crystal & case & theory & remark & lower limit of log10 of the uptake rate on oxidised Cu over that on HfO2 at 150 °C & lower limit of log10 of the uptake rate on oxidised Cu over that on HfO2 at 250 °C & lower limit of log10 of the uptake rate on oxidised Cu over that on HfO2 at 350 °C & upper limit of log10 of the uptake rate on oxidised Cu over that on HfO2 at 150 °C & upper limit of log10 of the uptake rate on oxidised Cu over that on HfO2 at 250 °C & upper limit of log10 of the uptake rate on oxidised Cu over that on HfO2 at 350 °C \\
\hline
OH-terminated Cu2O(100) (5.6 bridging groups per nm², a model for native Cu oxide) relative to OH-terminated amorphous HfO2 (6.7 groups per nm²) & initial uptake of tetrakis(dimethylamido)hafnium after the inhibitor bis(dimethylamino)dimethylsilane (100 Pa; a full layer wherever it stays), precursor at 10 Pa & transition-state theory on optB88-vdW//r²SCAN+rVV10 (no better than guessing on published processes) & r2SCAN+rVV10 missed its lab check on sticking probabilities; first steps on ideal surfaces, not a film's selectivity; one patch of a glass that a learned potential made; the limits are for a further step that takes 1 s or no time; this approach missed its lab check on selectivity; uptake on HfO2 is rough; uptake on oxidised Cu may be too high & 2.5 & 2.4 & 2.4 & 9.5 & 8.1 & 7.2 \\